Simulation summary

compound & case & method & remark & solute-induced increase in specific grain boundary resistance [fΩ m²] & ASR (area-specific resistance) [fΩ m²] & average electron reflection coefficient [%] & ballistic Landauer conductance per unit area [×10¹⁵ S/m²] \\
\hline
Cu at the Σ3 [1$\bar{1}$0] symmetric tilt grain boundary with (111) boundary plane in bcc W & at interstitial sites, 5.75 atoms nm⁻² of solute & r²SCAN + Landauer transport & this method missed its lab check on pure metals' clean boundaries; may not be converged & -0.46 & 1.01 & 46.1 & 0.4555 \\
W_Ni substitution at the Σ3 (111)[1$\bar{1}$0] STGB in CsCl-type NiAl & solute coverage 1.76 atoms/nm² & r²SCAN + Landauer transport & this method missed its lab check on pure metals' clean boundaries; may not be converged & 0.383 & 1.08 & 53.9 & 0.4978 \\
C-doped Σ3 (112)[1$\bar{1}$0] symmetric tilt grain boundary of fcc Ir & at interstitial sites, 1.38 atoms nm⁻² of solute & r²SCAN + Landauer transport & this method missed its lab check on pure metals' clean boundaries; may not be converged & -0.022 & 0.552 & 52.4 & 0.9487 \\